When MgY2B6 in P6/mmm is calculated with GGA-PBEsol, the formation energy per atom is -0.44 eV atom⁻¹.
We ran DFT-LDA on HfTi3Ge2 in I4mm and found that its formation energy per atom is -0.70 eV atom⁻¹.
We ran vdW-DF-cx on Al3InP3Sb in R3m, #160 (remark: doubtful: it includes the strain energy of another functional's geometry) and found that its formation energy per atom is -0.32 eV atom⁻¹.
We ran r2SCAN+D3(BJ)-ATM on ordered Mg0.4Zn0.6O in I4/mmm, #139 and found that its formation energy per atom is -2.15 eV atom⁻¹.